Calculated properties

Task: estimate the r2SCAN meta-GGA result for KAg2FeV2O8 [P-3].
Answer: E_f -1.91 eV/atom

Q: What does r2SCAN meta-GGA give for Na8La2O7 [R-3m]?
A: The E_f is -2.04 eV/atom.

Q: What does r2SCAN meta-GGA give for WCr6Pt [Pm-3] (NSP calculation)?
A: The average volume per atom is 12.6 Å3/atom.

Q: What does GGA-PBE give for ThNi [Pnma]?
A: The calculated density is 11.16 g/cm3, the energy relative to competing phases is 6 meV/atom, the E_coh is 5.96 eV/atom and the Fermi-level density of states is 0.99 per eV per atom.